Computed values

V/N co-substituted polar orthorhombic ZrO2, V at 3.12% of the cation sublattice and N at 1.56% of the anion sublattice, stress-free, one quasi-random Zr31VO63N cell, single domain, axis 1 the long one and 3 along the polarization as counted from fluorite; HSE06 (remark: not checked against measurements; functionals disagree widely); piezoelectric modulus d33: -1.4 pm/V; effective piezoelectric coefficient d33,f of a clamped film along c: -3.68 pm/V
Y/H co-substituted polar orthorhombic ZrO2, Y at 6.25% of the cation sublattice and H at 3.12% of the anion sublattice, stress-free, one quasi-random Zr30Y2O62H2 cell, single domain, axis 1 the long one and 3 along the polarization as counted from fluorite; HSE06 (remark: not checked against measurements); piezoelectric modulus d33: -1.5 pm/V; piezoelectric modulus d31: -3.7 pm/V; piezoelectric modulus d32: -2.6 pm/V; piezoelectric modulus d15: -3.5 pm/V; piezoelectric modulus d24: 6.9 pm/V; effective piezoelectric coefficient d33,f of a clamped film along c: -3.29 pm/V
(Ca, Ti)-codoped w-Al0.67Sc0.33N with Ca on 8.33% and Ti on 8.33% of cation sites, stress-free, one quasi-random Al24Sc16Ti4Ca4N48 cell, single domain; GGA-PBEsol (remark: the same calculation in r2SCAN+rVV10 missed its lab check; uncertain, as one strain is very soft; functionals disagree widely); piezoelectric modulus d33: 77.9 pm/V
La- and W-codoped o-ZrO2 (Pca2₁), La at 12.5% and W at 6.25% of the cation sublattice, stress-free, one quasi-random Zr26La4W2O64 cell, single domain, axis 1 the long one and 3 along the polarization as counted from fluorite; HSE06 (remark: not checked against measurements); piezoelectric modulus d33: -5.8 pm/V; piezoelectric modulus d31: -18.5 pm/V; piezoelectric modulus d32: 2.7 pm/V; piezoelectric modulus d15: -11.6 pm/V; piezoelectric modulus d24: 1.0 pm/V; effective piezoelectric coefficient d33,f of a clamped film along c: -7.25 pm/V
polar orthorhombic (space group No. 29) Hf0.5Zr0.5O2 with Sr on 3.12% of cation sites, compensating V_O on 1.56% and uncompensated V_O on 1.56% of O sites, stress-free, one quasi-random Zr16Hf15SrO62 cell, single domain, axis 1 the long one and 3 along the polarization as counted from fluorite; LDA (remark: not checked against measurements); piezoelectric modulus d33: -2.5 pm/V; piezoelectric modulus d31: -0.1 pm/V; piezoelectric modulus d32: -2.1 pm/V; piezoelectric modulus d15: 0.4 pm/V; piezoelectric modulus d24: 9.7 pm/V; effective piezoelectric coefficient d33,f of a clamped film along c: -3.30 pm/V
polar orthorhombic (Pca21) Hf0.5Zr0.5O2 with Eu on 12.5% of the cation sites and compensating vacancies on 3.12% of the O sites, stress-free, one quasi-random Hf14Zr14Eu4O62 cell, single domain, axis 1 the long one and 3 along the polarization as counted from fluorite; GGA-PBEsol (remark: not checked against measurements); piezoelectric modulus d33: -1.5 pm/V; piezoelectric modulus d31: 2.5 pm/V; piezoelectric modulus d32: -3.3 pm/V; piezoelectric modulus d15: 4.5 pm/V; piezoelectric modulus d24: 11.2 pm/V; effective piezoelectric coefficient d33,f of a clamped film along c: -1.89 pm/V
Ga- and P-codoped o-Hf0.5Zr0.5O2 (Pca2₁), Ga at 6.25% and P at 6.25% of the cation sublattice, stress-free, one quasi-random Hf14Zr14Ga2P2O64 cell, single domain, axis 1 the long one and 3 along the polarization as counted from fluorite; r2SCAN+rVV10 (remark: not checked against measurements; functionals disagree widely); piezoelectric modulus d33: 0.3 pm/V; effective piezoelectric coefficient d33,f of a clamped film along c: -2.30 pm/V
w-ZnS:Cd with Cd at 4.17% of cation sites, stress-free, one quasi-random Zn46Cd2S48 cell, single domain; r²SCAN (remark: not checked against measurements); piezoelectric modulus d33: 2.0 pm/V; piezoelectric modulus d31: -1.3 pm/V; piezoelectric modulus d15: -3.9 pm/V; effective piezoelectric coefficient d33,f of a clamped film along c: 1.20 pm/V
w-ZnS:Ca with Ca at 33.3% of cation sites, stress-free, one quasi-random Zn32Ca16S48 cell, single domain; r2SCAN+rVV10 (remark: not checked against measurements; uncertain, as one strain is very soft); piezoelectric modulus d33: 22.3 pm/V; piezoelectric modulus d31: -8.3 pm/V; piezoelectric modulus d15: -19.8 pm/V
polar orthorhombic Hf0.25Zr0.75O2 (space group 29) with cation-site Ga at 6.25% and compensating O vacancies on 1.56% of the O sublattice, stress-free, one quasi-random Zr23Hf7Ga2O63 cell, single domain, axis 1 the long one and 3 along the polarization as counted from fluorite; r2SCAN+rVV10 (remark: not checked against measurements); piezoelectric modulus d33: -1.5 pm/V; piezoelectric modulus d31: -2.5 pm/V; piezoelectric modulus d32: -3.4 pm/V; piezoelectric modulus d15: -3.3 pm/V; piezoelectric modulus d24: 13.5 pm/V; effective piezoelectric coefficient d33,f of a clamped film along c: -3.32 pm/V
Zn- and Mo-codoped o-ZrO2 (Pca2₁), Zn at 6.25% and Mo at 6.25% of the cation sublattice, stress-free, one quasi-random Zr28Zn2Mo2O64 cell, single domain, axis 1 the long one and 3 along the polarization as counted from fluorite; r2SCAN+rVV10 (remark: not checked against measurements); piezoelectric modulus d33: -2.7 pm/V; piezoelectric modulus d31: -7.3 pm/V; piezoelectric modulus d32: -3.6 pm/V; piezoelectric modulus d15: -4.6 pm/V; piezoelectric modulus d24: 10.6 pm/V; effective piezoelectric coefficient d33,f of a clamped film along c: -5.61 pm/V
wz-ZnO with Sc and compensating vacancies on 8.33% and 4.17% of the cation lattice sites, respectively, stress-free, one quasi-random Zn42Sc4O48 cell, single domain; r²SCAN (remark: the same calculation in r2SCAN+rVV10 missed its lab check; functionals disagree widely); piezoelectric modulus d33: 25.8 pm/V; effective piezoelectric coefficient d33,f of a clamped film along c: 13.43 pm/V
polar orthorhombic (Pca21) Hf0.5Zr0.5O2 with Gd on 6.25% of the cation sites, Ge on 3.12% of the cation sites and compensating vacancies on 1.56% of the O sites, stress-free, one quasi-random Zr15Hf14Gd2GeO63 cell, single domain, axis 1 the long one and 3 along the polarization as counted from fluorite; HSE06 (remark: not checked against measurements; functionals disagree widely); piezoelectric modulus d33: -0.5 pm/V; effective piezoelectric coefficient d33,f of a clamped film along c: -1.96 pm/V
Ge- and Sn-codoped o-ZrO2 (Pca2₁), Ge at 3.12% and Sn at 3.12% of the cation sublattice, stress-free, one quasi-random Zr30GeSnO64 cell, single domain, axis 1 the long one and 3 along the polarization as counted from fluorite; r2SCAN+rVV10 (remark: not checked against measurements); piezoelectric modulus d33: -3.1 pm/V; piezoelectric modulus d31: -5.9 pm/V; piezoelectric modulus d32: -3.1 pm/V; piezoelectric modulus d15: -5.2 pm/V; piezoelectric modulus d24: 9.5 pm/V; effective piezoelectric coefficient d33,f of a clamped film along c: -5.46 pm/V
(Be, Ge)-codoped w-GaN with Be on 16.7% and Ge on 16.7% of cation sites, stress-free, one quasi-random Ga32Be8Ge8N48 cell, single domain; GGA-PBEsol (remark: the same calculation in r2SCAN+rVV10 missed its lab check); piezoelectric modulus d33: 2.1 pm/V; piezoelectric modulus d31: -1.1 pm/V; piezoelectric modulus d15: -2.3 pm/V; effective piezoelectric coefficient d33,f of a clamped film along c: 1.59 pm/V
Sc- and V-codoped o-HfO2 (Pca2₁), Sc at 6.25% and V at 6.25% of the cation sublattice, stress-free, one quasi-random Hf28Sc2V2O64 cell, single domain, axis 1 the long one and 3 along the polarization as counted from fluorite; HSE06 (remark: not checked against measurements; uncertain, as one strain is very soft); piezoelectric modulus d33: -2.7 pm/V; piezoelectric modulus d31: -9.7 pm/V; piezoelectric modulus d32: -1.6 pm/V; piezoelectric modulus d15: -13.4 pm/V; piezoelectric modulus d24: 3.6 pm/V
polar orthorhombic (Pca21) Hf0.75Zr0.25O2 with Y on 12.5% of the cation sites and compensating vacancies on 3.12% of the O sites, stress-free, one quasi-random Hf21Zr7Y4O62 cell, single domain, axis 1 the long one and 3 along the polarization as counted from fluorite; r²SCAN (remark: not checked against measurements); piezoelectric modulus d33: -0.7 pm/V; piezoelectric modulus d31: 0.4 pm/V; piezoelectric modulus d32: -2.7 pm/V; piezoelectric modulus d15: 2.1 pm/V; piezoelectric modulus d24: 8.6 pm/V; effective piezoelectric coefficient d33,f of a clamped film along c: -1.46 pm/V
Y- and Mo-codoped o-Hf0.5Zr0.5O2 (Pca2₁), Y at 12.5% and Mo at 6.25% of the cation sublattice, stress-free, one quasi-random Hf13Zr13Y4Mo2O64 cell, single domain, axis 1 the long one and 3 along the polarization as counted from fluorite; LDA (remark: not checked against measurements); piezoelectric modulus d33: -3.8 pm/V; piezoelectric modulus d31: -2.4 pm/V; piezoelectric modulus d32: -2.4 pm/V; piezoelectric modulus d15: -2.7 pm/V; piezoelectric modulus d24: 9.7 pm/V; effective piezoelectric coefficient d33,f of a clamped film along c: -5.38 pm/V
polar orthorhombic (Pca21) Hf0.75Zr0.25O2 with Mg on 6.25% of the cation sites and compensating vacancies on 3.12% of the O sites, stress-free, one quasi-random Hf23Zr7Mg2O62 cell, single domain, axis 1 the long one and 3 along the polarization as counted from fluorite; r²SCAN (remark: not checked against measurements); piezoelectric modulus d33: -0.8 pm/V; piezoelectric modulus d31: -2.0 pm/V; piezoelectric modulus d32: -1.9 pm/V; piezoelectric modulus d15: -0.8 pm/V; piezoelectric modulus d24: 7.9 pm/V; effective piezoelectric coefficient d33,f of a clamped film along c: -1.89 pm/V
polar orthorhombic Hf0.5Zr0.5O2 (space group 29) with cation-site Pr at 12.5% and compensating O vacancies on 3.12% of the O sublattice, stress-free, one quasi-random Hf14Zr14Pr4O62 cell, single domain, axis 1 the long one and 3 along the polarization as counted from fluorite; LDA (remark: not checked against measurements); piezoelectric modulus d33: -3.1 pm/V; piezoelectric modulus d31: 1.8 pm/V; piezoelectric modulus d32: -2.7 pm/V; piezoelectric modulus d15: 3.6 pm/V; piezoelectric modulus d24: 12.4 pm/V; effective piezoelectric coefficient d33,f of a clamped film along c: -3.45 pm/V
Y- and P-codoped o-Hf0.5Zr0.5O2 (Pca2₁), Y at 3.12% and P at 3.12% of the cation sublattice, stress-free, one quasi-random Hf15Zr15YPO64 cell, single domain, axis 1 the long one and 3 along the polarization as counted from fluorite; LDA (remark: not checked against measurements); piezoelectric modulus d33: -2.5 pm/V; piezoelectric modulus d31: -1.6 pm/V; piezoelectric modulus d32: -2.3 pm/V; piezoelectric modulus d15: -1.2 pm/V; piezoelectric modulus d24: 9.0 pm/V; effective piezoelectric coefficient d33,f of a clamped film along c: -3.96 pm/V
Ba- and Nb-codoped o-HfO2 (Pca2₁), Ba at 6.25% and Nb at 12.5% of the cation sublattice, stress-free, one quasi-random Hf26Nb4Ba2O64 cell, single domain, axis 1 the long one and 3 along the polarization as counted from fluorite; LDA (remark: not checked against measurements); piezoelectric modulus d33: -1.9 pm/V; piezoelectric modulus d31: -2.7 pm/V; piezoelectric modulus d32: -3.5 pm/V; piezoelectric modulus d15: -2.8 pm/V; piezoelectric modulus d24: 7.2 pm/V; effective piezoelectric coefficient d33,f of a clamped film along c: -4.05 pm/V